DFT results

| crystal | case | functional | remark | log10(rate on TiN(100) / rate on Si₃N₄) at 250 °C | log10(rate on TiN(100) / rate on Si₃N₄) at 350 °C |
|---|---|---|---|---|---|
| bare TiN(100) versus amorphous Si3N4 with 4.3 NH2 and 4.3 NH per nm² | initial uptake of bis(ethylcyclopentadienyl)ruthenium after the inhibitor 1,3-dimethylimidazol-2-ylidene (100 Pa; a layer with a one-molecule gap in each cell wherever it stays), precursor at 10 Pa | transition-state theory on rev-vdW-DF2//r2SCAN+rVV10 (no better than guessing on published processes) | this method missed its lab check on sticking probabilities; first steps on ideal surfaces, not a film's selectivity; one patch of a glass that a learned potential made; the slab has a lower form; this approach missed its lab check on selectivity; uptake on Si3N4 is rough; uptake on TiN(100) is rough | 6.1 | 5.2 |